DFT results

## Cs10LiBiCu4Nb4Te20 (C2, No. 5)
r²SCAN+rVV10 results
volume: 38 Å³ per atom

## RhCuAl2(1 1 0) (Fm-3m, No. 225)
DFT (r2SCAN) results
WF: 4.8 eV

## MnTiV4O14(01-12) (R-3, No. 148), on: cation
r²SCAN+U results
adsorption energy for H2O bound to a cationic metal or metalloid centre: -1.18 eV
adsorption energy for NH3 bound to a cationic metal or metalloid centre: -1.75 eV
cation-site adsorption energy of H2O relative to that of NH3: 0.57 eV

## AlWO4F (C2/c, No. 15)
DFT (r2SCAN) results
volume: 14 Å³ per atom